Calculated properties

DD-r2SCAN run on HfSiO4 (space group I41/amd), P on Si's site next to Si on Hf's site, in its lowest form at each charge (remark: not checked against measurements) finished: relaxation volume (charge 0) = -1.3 Å³
r2SCAN run on TaC (space group Fm-3m), Br trapped at a vacancy of Ta, Br next to 5 Ta and 9 C, host C displaced off the lattice sites (remark: rough, from a coarse k-mesh) finished: relaxation volume = 9.3 Å³